Computed values

formula, case, method, remark, result
"ZrO2 in the tetragonal P42/nmc structure with Ba replacing 3.12% of the cations, charge-balanced by vacancies on 1.56% of the O sites", "polar-phase (111) in-plane lattice, ε_∥ = +2%, this phase in its lowest-energy epitaxial orientation, single quasirandom Zr31BaO63 supercell", DFT (LDA), "the same calculation in r2SCAN+rVV10 missed its lab check; the tetragonal cell is distorted, and is tetragonal only on average", "average low-frequency dielectric constant at constant strain 39.7; static permittivity normal to the film at fixed strain, with its fourfold axis at about 55° to the film's normal 41.0; ε_min^S (static, smallest principal value) 25.6; middle principal static relative permittivity at fixed strain 33.8; greatest principal value of the static relative permittivity tensor at zero strain change 59.5"
perovskite (SrTiO3)_4 cell with Al occupying 1 and Nb occupying 1 of the Ti positions, "lowest arrangement found, stress-free, space group P4/m, pseudocubic axes a ≤ b ≤ c, single domain at 0 K and fixed strain", DFT-PBEsol, the same calculation in r2SCAN+rVV10 missed its lab check; functionals disagree over twofold along one direction; omits the quantum motion that keeps real SrTiO3 non-polar, orientationally averaged static dielectric constant 168; a-axis static dielectric constant 146; static κ along the b axis 146; static relative permittivity along the c axis 212
polar orthorhombic (Pca21) Hf0.75Zr0.25O2, "fully relaxed, single Hf24Zr8O64 SQS", DFT-HSE06, -, "average low-frequency dielectric constant at constant strain 21.7; static dielectric constant for E ∥ a (long axis), clamped cell 19.0; κ along b (static, fixed strain) 23.6; static dielectric constant parallel to the polarization axis c at constant strain 22.5"
rutile TiO2 with 1 Al for Ti and 1 interstitial H in 8 formula units, "lowest arrangement found, (101) film clamped to the lattice of MoO2, space group P1, the ideal rutile cell's axes, single domain at 0 K and fixed strain", DFT (LDA), "the same calculation in r2SCAN+rVV10 missed its lab check; for one orientation of the dopants; the cell is polar, so this may be a frozen ferroelectric's response; undoped rutile TiO2 comes out much too soft", orientationally averaged static dielectric constant 76.9; total (electronic + ionic) out-of-plane dielectric constant 77.4; a-axis static dielectric constant 50.8; static κ along the b axis 62.4; static relative permittivity along the c axis 118